First-principles data

the niobium vanadium carbide NbV2C2 in R-3m, No. 166 was studied in r2SCAN, where its resistivity rise at 300 K equals 0.47 % per K, its resistivity at 77 K equals 1.1 μΩ cm, its resistivity of 8nm wire along best of three axes at 300 K equals 30 μΩ cm, its current weighted mean free path at 300 K equals 6.7 nm, its Drude lifetime at 300 K equals 13 fs and its electronic thermal conductivity by Wiedemann Franz at 300 K equals 43 W/(m K).